First-principles data

When Ti4BTe2 (I4/m) is calculated with DFT-r2SCAN, the mean Bader charge (Ti) is 1.05 e, the mean Bader charge (B) is -1.71 e and the mean Bader charge (Te) is -1.24 e. We ran DFT-r2SCAN on Ni6YGe4 (P-6m2) and found that its mean Bader charge (Y) is 1.70 e, its mean Bader charge (Ni) is -0.18 e and its mean Bader charge (Ge) is -0.16 e. We ran DFT-r2SCAN on Ca3VPd12 (P4/mmm) and found that its mean Bader charge (Ca) is 1.33 e, its mean Bader charge (V) is 1.29 e and its mean Bader charge (Pd) is -0.44 e. When Au6Pt2Mn (C2/m) is calculated with DFT-r2SCAN, the mean Bader charge (Mn) is 1.13 e, the mean Bader charge (Pt) is -0.28 e and the mean Bader charge (Au) is -0.09 e.